DFT results

crystal, symmetry, method, atomic volume [Å^3/atom]
Cs3BiO3, "P2_13, no. 198", r2SCAN+rVV10, 27